First-principles data

Formula & Symmetry & System & Method & Remark & Result \\
\hline
Ca$_{2}$Hg$_{3}$Ge & R$\bar{3}$m & - & PBE+D3(BJ) & doubtful: the k-mesh, or the interpolation on it, may be too coarse & density of states within about 0.2 eV of the Fermi level 0.468 states/eV per atom \\
TaPd5 & F-43m & - & DFT-r2SCAN & - & density of states within about 0.2 eV of the Fermi level 0.483 states/eV per atom \\
Mo$_{3}$Fe$_{3}$Sn$_{2}$ & R$\bar{3}$m & - & LAK & - & density of states within about 0.2 eV of the Fermi level 0.685 states/eV per atom; spin polarisation near the Fermi level -24.34 %; largest spin moment on one atom 2.780 μB \\
EuCdZnP$_{2}$ & P3m1 & +3% (11$\bar{2}$0) biaxial strain & PW91 & doubtful & density of states within about 0.2 eV of the Fermi level 0.273 states/eV per atom; spin polarisation near the Fermi level 85.69 % \\
HfWN$_{2}$ & P$\bar{6}$m2 & under 7.5 GPa & LAK & - & density of states within about 0.2 eV of the Fermi level 0.155 states/eV per atom \\
CdZn$_{5}$Sb$_{4}$ & P$\bar{4}$2m & - & BLYP & doubtful & density of states within about 0.2 eV of the Fermi level 0.261 states/eV per atom \\
Hf$_{4}$CN$_{3}$ & Pm$\bar{3}$m & +0.5% (001) biaxial strain & r2SCAN+rVV10 & - & density of states within about 0.2 eV of the Fermi level 0.260 states/eV per atom \\
Au2PbSnS5 & P3m1 & - & DFT (LDA) & - & density of states within about 0.2 eV of the Fermi level 0.487 states/eV per atom \\
Be$_{2}$Ge & Fm$\bar{3}$m & +2.25% (110) biaxial strain, out-of-plane dimension fixed & DFT-PBEsol & - & density of states within about 0.2 eV of the Fermi level 0.098 states/eV per atom; energy relative to the unstrained cell 9.004 meV/atom; mean in-plane stress, positive in tension 4.992 GPa \\
lutetium monotelluride & F$\bar{4}$3m & - & PBE+D3(BJ) & - & density of states within about 0.2 eV of the Fermi level 0.615 states/eV per atom; mean Fermi velocity 5.082 10⁵ m/s; energy relative to the rocksalt structure 507.5 meV/atom \\
SnSi$_{7}$ & R3 & fixed GeSi$_{7}$ cell & GFN1-xTB (tight binding) & - & density of states within about 0.2 eV of the Fermi level 0.144 states/eV per atom \\
Cd2NF & P-3m1 & on the lattice of Ca2NF & r2SCAN+rVV10 & - & density of states within about 0.2 eV of the Fermi level 0.162 states/eV per atom; mean Fermi velocity 1.968 10⁵ m/s \\
CoPd$_{2}$Si$_{6}$ & P$\bar{3}$m1 & - & rSCAN & - & density of states within about 0.2 eV of the Fermi level 0.181 states/eV per atom \\
Ba$_{2}$TiTaO$_{6}$ & P4/mmm & +2% (100) biaxial strain & DFT-r2SCAN & - & density of states within about 0.2 eV of the Fermi level 0.264 states/eV per atom \\
Hf$_{3}$ZrN$_{4}$ & C2/m & - & TPSS & - & density of states within about 0.2 eV of the Fermi level 0.309 states/eV per atom \\
1T-vanadium(IV) sulfide & - & fixed TaS$_{2}$ cell & DFT (LDA) & doubtful & density of states within about 0.2 eV of the Fermi level 0.706 states/eV per atom; spin polarisation near the Fermi level 7.75 % \\